Calculated properties

1. GeC (space group P3m1), neutral C vacancy defect (site 3 of 5), simulation box of 30 atoms: GFN1-xTB (tight binding) (remark: doubtful) calculated widest gap near the Fermi level 1.816 eV
2. r-BN, isolated sheet, 1 layer thick: HSE06 hybrid DFT ionization potential 6.63 eV
3. Fe6ZrSiGe5 (space group P-6m2): DFT-LDA calculated band gap 0.00 eV
4. thortveitite-type Cd2As2O7 (space group C2/m), (110) surface, 11.1 Å film: DFT (PBE) mean distance to the nearest neighbour 1.825 Å, distance between the film's outermost nuclei 10.18 Å, shortest distance between two atoms 1.710 Å
5. NbTaPdSe6 (space group Cm): r2SCAN meta-GGA density of states within about 0.2 eV of the Fermi level 0.134 states/eV per atom
6. NbTaNa2O6 (space group R3): DFT (PBEsol) calculated band gap 2.61 eV
7. Zn4Te3S (space group P-43m): DFT (PBEsol) volume 25.6 Å³/atom
8. AuPt4 (space group C2/m): DFT (PBE) lattice constant a 4.877 Å, lattice constant b 2.815 Å, lattice constant c 11.79 Å, density 20.24 g/cm³, mean distance to the nearest neighbour 2.809 Å, mean distance from Au to its 12 nearest neighbours 2.858 Å
9. NiAs-type PtBi (space group P63/mmc), (11-20) surface, 8.7 Å film: DFT (PBE) density of states within about 0.2 eV of the Fermi level 0.527 states/eV per atom
10. 3C-GaP, neutral Ga vacancy defect, gallium-rich, 32 atoms/cell: DFT (PBEsol) formation energy 4.40 eV
11. HfSiC2(11-20) surface (space group R3m), 6.6 Å thick layer: SevenNet-l3i5 (machine-learned potential) (remark: doubtful: the cell, or its vacuum, may be too small for this result) surface energy 1.23 J/m2
12. Hf3SSe5 (space group Cm), sheet, 2 layers: HSE06@PBE calculated band gap 1.27 eV
13. InAgAu3 (space group P3m1), neutral antisite In on the Au sublattice (next to 3 Ag, 6 Au and 2 In), 30-atom simulation cell, with respect to the elemental phases: vdW-DF-C09 (remark: doubtful: it includes the strain energy of another functional's geometry) formation energy -0.17 eV
14. AlCu (space group R-3m), (10-10) surface, 6.4 Å film: revPBE (remark: doubtful: it includes the strain energy of another functional's geometry) surface energy 1.11 J/m2
15. IrTiSi2 (space group Pmn21): DFT (PBE) formation energy -0.59 eV/atom
16. ZrHf3N4(010) surface (space group C2/m), 8.0 Å thick layer: DFT (PBEsol) surface energy 3.04 J/m2
17. PtSnSe4 (space group Imma), In atom occupying a Pt lattice site, 1 out of 4: r2SCAN meta-GGA substitution energy 0.23 eV
18. Pd4Se5S3 (space group R3): SevenNet-0 (machine-learned potential) bulk modulus 78 GPa
19. bcc K: RPBE density of states within about 0.2 eV of the Fermi level 0.737 states/eV per atom, mean Fermi velocity 8.397 10⁵ m/s
20. InGaP2 (space group Pmn21): HSE06@PBE calculated smallest direct gap 1.848 eV [observed: Ga0.5In0.5P (alloy, F-43m): band gap = 1.98 eV]
21. Cs2ClBr (space group P4/mmm), Te atom occupying a Br lattice site, 1-in-8 doping, with +1.2% equibiaxial strain parallel to (001): DFT (PBEsol) substitution energy 3.37 eV
22. CuAl2(001) surface (space group Immm), 4.1 Å thick layer: EAM (force field) surface energy 1.16 J/m2
23. NaK2Cl3 (space group I4/mmm): DFT (PBE) volume 29.6 Å³/atom
24. TiSi2-type TiGe2: revPBE (remark: doubtful: it includes the strain energy of another functional's geometry) formation energy -0.40 eV/atom
25. TaSTe (space group R3m), isolated sheet, 1 layer thick: r2SCAN+D3(BJ) (remark: doubtful) work function 4.95 eV
26. Ga2S3 (space group R-3), (11-20) surface, 9.3 Å film: DFT (PBEsol) (remark: doubtful: the cells may differ in a second way, such as a distortion that only some of them made, so their differences needn't come from the stated change) calculated smallest direct gap 1.102 eV [observed: bulk Ga2S3 (Cc): band gap = 2.8 eV]
27. InBPSb(11-20) surface (space group P3m1), 3.9 Å thick layer: DFT (PBEsol) electron affinity 4.32 eV
28. WSnO5 (space group Pmma), H atom occupying an O lattice site (site 1 of 5), 10% H substitution: rev-vdW-DF2 (remark: doubtful) lattice constant c 15.15 Å, change in volume per atom 2.798 %
29. stishovite (SiO2) (space group P42/mnm), neutral Si vacancy defect, silicon-rich, 24 atoms/cell: MACE-MPA-0+D3(BJ) (machine-learned potential) formation energy 14.03 eV
30. Sc5N4P (space group I4/m), (001) surface, 7.1 Å film: DFT-LDA density of states within about 0.2 eV of the Fermi level 0.025 states/eV per atom
31. alpha-LaC2(100) surface, 9.7 Å thick layer: DFT (PBE) density of states within about 0.2 eV of the Fermi level 0.332 states/eV per atom
32. Al4CuPt(110) surface (space group Cmme), 8.9 Å thick layer: r2SCAN+rVV10 (remark: doubtful: it includes the strain energy of another functional's geometry) surface energy 1.38 J/m2